LaScPt2Ge2 (space group P-3m1) / SevenNet-l3i5 (machine-learned potential) / ΔH_f -1.1 eV per atom
MoRuTaV (space group P4mm, tetragonal) / hybrid DFT (HSE06) / lowest zone-centre optic mode frequency (negative when imaginary) 136.6 cm^-1